formula, case, method, remark, result
"initially bare Cu(111), then modified (added H: 6.1 per nm²)", "recoil ejection of H from the surface, kick along the outward normal to the H atom, which has 3 H-Cu bonds to the surface and is outermost, 0.66 nm² cell at 0 K", r²SCAN, this method missed its lab check on differences between elements' cohesive energies, energy required to fully detach neutral H without re-optimisation of any atomic positions 2.73 eV
H-passivated 2×1 Si(100) surface with each dimer atom capped by a single H, "recoil ejection of Si from the surface, kick along the outward normal to the Si atom, which has 4 Si-Si bonds to the surface and lies 2.61 Å below the highest atom, 1.18 nm² cell at 0 K", r²SCAN+rVV10 on r²SCAN geometries, the same calculation in r2SCAN missed its lab check on differences between elements' cohesive energies, energy required to fully detach neutral Si without re-optimisation of any atomic positions 9.26 eV
"monolayer of MoS2, with one top S in 16 missing", "recoil ejection of S from the surface, PKA: outermost S with 3 S–Mo bonds to the surface, direction: outward normal, cell: 1.40 nm², temperature: 0 K", r²SCAN, not checked against measurements, energy required to fully detach neutral S without re-optimisation of any atomic positions 6.09 eV
Si₀.₅Ge₀.₅(100)-(2×1):H surface (initially one H per dimer atom) with HF added at a coverage of 2.4 nm⁻², "recoil ejection of SiF3 from the surface, SiF₃ launched as a whole along the outward normal, its Si having 1 bond to surface Ge and lying 1.01 Å below the outermost atom, 1.22 nm² surface cell, T = 0 K", r²SCAN, not checked against measurements, unrelaxed removal energy of neutral SiF₃ (all atoms fixed) 2.96 eV
α-quartz SiO2(0001) with 9.7 F per nm², "recoil ejection of O from the surface, 1.44 nm² slab at 0 K, O launched along the outward normal from 1.87 Å below the top atom, 2 bonds to substrate Si", HSE06 on r²SCAN geometries, not checked against measurements, energy required to fully detach neutral O without re-optimisation of any atomic positions 9.28 eV
"β-Si3N4(0001) with 6.0 NH2 and 6.0 NH per nm², then modified (added HCl: 2.7 per nm²)", "recoil ejection of NH4 from the surface, kick along the outward normal to the group NH4 as a whole, which has no covalent bonds to the surface and whose N lies 1.01 Å below the highest atom, 1.50 nm² cell at 0 K", PBEsol on r²SCAN geometries, "not checked against measurements; it's an ion on the surface but leaves neutral, so this includes moving an electron", unrelaxed removal energy of neutral NH₄ (all atoms fixed) 5.50 eV
pristine tungsten (100) surface, "recoil ejection of W from the surface, kick along the outward normal to the W atom, which has 9 W-W bonds to the surface and is outermost, 0.80 nm² cell at 0 K", r²SCAN, this method missed its lab check on differences between elements' cohesive energies; r2SCAN probably overstates the slab's magnetism; the free atom's calculated spin isn't the real one's, energy required to fully detach neutral W without re-optimisation of any atomic positions 7.83 eV
"initially bare TiN(100), then modified (added F: 5.6 per nm²)", "recoil ejection of TiF from the surface, kick along the outward normal to the group TiF as a whole, which has 5 Ti-N bonds to the surface and whose Ti lies 1.79 Å below the highest atom, 0.71 nm² cell at 0 K", PBEsol on r²SCAN geometries, not checked against measurements, unrelaxed removal energy of neutral TiF (all atoms fixed) 9.12 eV